{"formula": "fluorinated rutile GeO2(110), with 5.6 terminal F and 5.6 bridging F per nm²", "case": "recoil ejection of F from the surface, fluorine at the very top of the slab, attached through 1 F–Ge bond, recoiling perpendicularly outward, 0 K, 1.07 nm² cell", "xc": "r2SCAN molecular dynamics", "remark": "not checked against measurements", "estimated asymptotic outward kinetic energy of F for an initial recoil energy of 5.418 eV [eV]": 0.16, "estimated asymptotic outward kinetic energy of F for an initial recoil energy of 7.229 eV [eV]": 2.09}